Calculated properties

Within PBEsol+DMFT at 600 K with a fixed double counting, Li2NbCoAs2 in P-4m2 (double counting: fixed, kelvin: 600) is found to have a minimum of the magnetic-ion character at the VBM and at the CBM (DMFT, 0 if gapless or if the gap is set by a wide band) of 0.0 %. Within hybrid DFT (HSE06), AgCs2PS4 in P-1 is found to have a computed bandgap energy of 3.45 eV. Rb2NiPdF6 in I4/mmm was studied in r²SCAN+U, where its formation enthalpy equals -2.40 eV/atom. Ru7Zr4As6 in Im-3m was studied in DFT (PBE), where its formation enthalpy equals -0.69 eV/atom. Within r²SCAN+U, CoMnF4 in P2/m is found to have a computed smallest direct gap of 3.15 eV. Within r²SCAN+rVV10, Pd2NpTe in Fm-3m is found to have a V/N of 20.4 Å3/atom. BeHF in P-1 (orbitals: Be F H) was studied in r²SCAN+rVV10, where its layer exfoliation energy equals 11.3 meV/Å^2, its monolayer VBM Be(s) fraction equals 0.0 %, its monolayer VBM Be(p) fraction equals 38 %, its monolayer VBM F(s) fraction equals 0.0 %, its monolayer VBM F(p) fraction equals 1 % and its monolayer VBM H(s) fraction equals 60 %. Within DFT (r2SCAN), tetragonal copper nitroprusside (CuFeON6C5) is found to have a formation enthalpy of 0.34 eV/atom.